Simulation summary

## a-InGaZnO (In:Ga:Zn = 1:1:2), O atom (bonded to 2 Ga and 1 Zn; 2.99 Å from the defect) at an O vacancy holding one H (charge +1; as H on metal; the missing O was bonded to 2 Ga and 1 Zn; nearest metals Ga at 1.8 Å, Ga at 2.1 Å, Ga at 3.2 Å, Zn at 3.4 Å and Zn at 3.4 Å)
HSE06 on r2SCAN geometries results
remark: such values missed their lab check; a learned potential made the glass; includes a lasting rearrangement of the glass
quadrupole coupling C_Q of ¹⁷O: 5.20 MHz